Simulation summary

compound & symmetry & system & functional & remark & result & measured \\
\hline
4H-silicon carbide & - & P63mc symmetry prior to optimization & LAK & doubtful: it includes the strain energy of another functional's geometry & heat of formation -0.30 eV atom⁻¹ & formation enthalpy = -66.6 kJ/mol, or -0.345 eV/atom (4H) \\
LaYNb2O8 & C2 & - & DFT-LDA & - & conduction-band effective mass 1.28 m_0 & - \\
Al2Au & I4/mcm & +1.5% biaxial strain in the (110) plane & EAM (force field) & - & energy relative to the unstrained structure 1.116 meV/atom; mean in-plane stress (negative in compression) 0.649 GPa & - \\
AlN2Sc & R-3m & - & GGA-PBEsol & - & lowest zone-center optical phonon frequency (negative if imaginary) 217.8 cm^-1 & - \\